Computed values

Formula  Symmetry  Case  Method  Remark  Result
PdMgCa(100) surface  Pnma  slab thickness = 14.5 Å  LDA  -  density of states within about 0.2 eV of the Fermi level 0.412 states/eV per atom
IrCr5(110) surface  P4/mmm  slab thickness = 6.0 Å  optB88-vdW  doubtful  magnetic moment 0.30 μB/atom
AlMg2NaS4(100) surface  I-42m  slab thickness = 12.0 Å  BLYP  -  calculated smallest direct gap 2.184 eV
Ta2TiSiC4  P3m1  W substituting for Ta (site 1 of 2), 1 in 8  r2SCAN  -  lattice constant a 3.279 Å; lattice constant c 11.04 Å; mean distance from the doped site to its 4 nearest neighbours 2.005 Å; change in volume per atom -0.642 %
Hf2S (dihafnium sulfide)  P6_3/mmc  Mn_Hf, substituted fraction x = 1/16  PBEsol  -  substitution energy 1.69 eV
MnAl  I41/amd  (101) surface, 6.6 Å film  PBEsol  -  calculated band gap 0.00 eV
Al4Sc5La(110) surface  P4/mmm  slab thickness = 9.5 Å  rev-vdW-DF2  -  density of states within about 0.2 eV of the Fermi level 0.913 states/eV per atom
Cr3C  Pnma  (001) surface, 8.9 Å film  r2SCAN  -  surface energy 3.03 J/m2
SnGe5Si8  R3m  -  vdW-DF2  -  density of states within about 0.4 eV of the Fermi level 0.094 states/eV per atom
chalcopyrite CuBSe2  I-42d  -  HSE06  -  calculated widest gap near the Fermi level 2.419 eV; calculated gap between filled and empty levels 2.419 eV
MgZnO2  Pmma  (100) surface, 19.1 Å film  r2SCAN+D4  -  surface energy 1.12 J/m2
Y5Pd4In  P4/mmm  (110) surface, 9.9 Å film  r2SCAN  doubtful  density of states within about 0.2 eV of the Fermi level 0.671 states/eV per atom